Calculated properties

With r2SCAN with HSE06's shift, we obtain for B<sub>0.59</sub>Si<sub>0.41</sub>O<sub>1.44</sub>N<sub>0.18</sub> glass (remark: a learned potential made the glass) a calculated optical gap E<sub>opt</sub> from Tauc extrapolation of 5.94 eV and an optical constant n at 633 nm of 1.512.
With r2SCAN with HSE06's shift, we obtain for Si<sub>0.52</sub>La<sub>0.29</sub>Zr<sub>0.19</sub>O<sub>1.03</sub>N<sub>0.55</sub> glass (remark: a learned potential made the glass) a calculated optical gap E<sub>opt</sub> from Tauc extrapolation of 4.15 eV and an optical constant n at 633 nm of 2.028.
Calculations on Te<sub>55</sub>Sb<sub>32</sub>As<sub>13</sub> glass with r2SCAN with HSE06's shift (remark: a learned potential made the glass; this method failed a lab check: Tauc gap, between like materials) yield a calculated optical gap E<sub>opt</sub> from Tauc extrapolation of 0.669 eV.
Calculations on Al<sub>2</sub>O<sub>3</sub>-Ta<sub>2</sub>O<sub>5</sub>-TiO<sub>2</sub> glass (molar ratio 47.7:32.4:19.8) with r2SCAN with HSE06's shift (remark: a learned potential made the glass) yield a calculated optical gap E<sub>opt</sub> from Tauc extrapolation of 4.51 eV and an optical constant n at 633 nm of 1.934.
With r2SCAN with HSE06's shift, we obtain for Ta<sub>2</sub>O<sub>5</sub>-HfO<sub>2</sub>-Al<sub>2</sub>O<sub>3</sub> glass (molar ratio 39.1:43.8:17.2) (remark: a learned potential made the glass) a calculated optical gap E<sub>opt</sub> from Tauc extrapolation of 4.86 eV and an optical constant n at 633 nm of 2.025.
With r2SCAN with HSE06's shift, we obtain for Ta<sub>2</sub>O<sub>5</sub>-Al<sub>2</sub>O<sub>3</sub>-ZrO<sub>2</sub> glass (molar ratio 60.2:25:14.8) (remark: a learned potential made the glass) a calculated optical gap E<sub>opt</sub> from Tauc extrapolation of 4.82 eV and an optical constant n at 633 nm of 1.973.
Calculations on SnO<sub>2</sub>-WO<sub>3</sub>-Ga<sub>2</sub>O<sub>3</sub> glass (molar ratio 78.9:15.8:5.3) with r2SCAN with HSE06's shift (remark: a learned potential made the glass) yield a calculated optical gap E<sub>opt</sub> from Tauc extrapolation of 3.11 eV and an optical constant n at 633 nm of 2.044.
Calculations on Si<sub>0.69</sub>Zr<sub>0.21</sub>Y<sub>0.1</sub>O<sub>0.58</sub>N<sub>0.91</sub> glass with r2SCAN with HSE06's shift (remark: a learned potential made the glass) yield a calculated optical gap E<sub>opt</sub> from Tauc extrapolation of 3.74 eV and an optical constant n at 633 nm of 2.073.
With r2SCAN with HSE06's shift, we obtain for HfO<sub>2</sub>-SiO<sub>2</sub>-ZrO<sub>2</sub> glass (31 mol% SiO<sub>2</sub> and 22 mol% ZrO<sub>2</sub>, balance HfO<sub>2</sub>) (remark: a learned potential made the glass) a calculated optical gap E<sub>opt</sub> from Tauc extrapolation of 5.52 eV and an optical constant n at 633 nm of 1.940.
Calculations on Al<sub>0.33</sub>Si<sub>0.24</sub>Zr<sub>0.22</sub>B<sub>0.21</sub>O<sub>0.78</sub>N<sub>0.64</sub> glass with r2SCAN with HSE06's shift (remark: a learned potential made the glass) yield a calculated optical gap E<sub>opt</sub> from Tauc extrapolation of 3.85 eV and an optical constant n at 633 nm of 1.996.
Calculations on TiO<sub>2</sub>-La<sub>2</sub>O<sub>3</sub>-Ta<sub>2</sub>O<sub>5</sub> glass (molar ratio 85.7:10.9:3.4) with r2SCAN with HSE06's shift (remark: a learned potential made the glass) yield a calculated optical gap E<sub>opt</sub> from Tauc extrapolation of 4.15 eV and an optical constant n at 633 nm of 2.303.
Calculations on amorphous As37Te40Se23 with r2SCAN with HSE06's shift (remark: a learned potential made the glass; this method failed a lab check: Tauc gap, between like materials) yield a calculated optical gap E<sub>opt</sub> from Tauc extrapolation of 0.926 eV.
Calculations on amorphous Hf79Te21 oxide with r2SCAN with HSE06's shift (remark: a learned potential made the glass) yield a calculated optical gap E<sub>opt</sub> from Tauc extrapolation of 4.31 eV and an optical constant n at 633 nm of 2.096.
Calculations on Te<sub>50</sub>Ge<sub>39</sub>S<sub>11</sub> glass with r2SCAN with HSE06's shift (remark: a learned potential made the glass; this method failed a lab check: Tauc gap, between like materials) yield a calculated optical gap E<sub>opt</sub> from Tauc extrapolation of 0.574 eV.
With r2SCAN with HSE06's shift, we obtain for ZrO<sub>2</sub>-TiO<sub>2</sub>-Y<sub>2</sub>O<sub>3</sub> glass (molar ratio 51.9:42.3:5.8) (remark: a learned potential made the glass) a calculated optical gap E<sub>opt</sub> from Tauc extrapolation of 4.47 eV and an optical constant n at 633 nm of 2.242.
With r2SCAN with HSE06's shift, we obtain for Ge<sub>30</sub>Te<sub>29</sub>Sb<sub>28</sub>S<sub>13</sub> glass (remark: a learned potential made the glass; this method failed a lab check: Tauc gap, between like materials) a calculated optical gap E<sub>opt</sub> from Tauc extrapolation of 0.464 eV.